First-principles data

| Compound | Space group | Functional | Remark | Result |
|---|---|---|---|---|
| MgTi₂O₄ | Cc, no. 9 | r2SCAN+U | the magnetic order is undecided | total magnetic moment per atom 0.29 Bohr magnetons per atom |
| Cu2ZnSiSe2S2 | C2 | r2SCAN's bands fitted to HSE06's (with spin-orbit coupling) | - | HSE06+SOC band gap of the bands used 2.03 eV |
| Sr4In2N | I41/amd | r²SCAN | - | transport spin polarisation P_t (negative for minority spin) 0.00 %; minimum plasma energy ħω_p over all directions 1.07 eV; highest Drude plasma frequency along any direction 2.40 eV; ρλ figure of merit 40.9 10⁻¹⁶ Ω m²; ρ × λ (best axis) 29.7 10⁻¹⁶ Ω m²; ρλ figure of merit along the least favorable axis 169.3 10⁻¹⁶ Ω m² |
| CaPb₃Te₄ | Cmmm, no. 65 | strained cells' levels (r2SCAN, without spin-orbit coupling) | - | deformation potential E_def of the valence band 2.1 eV |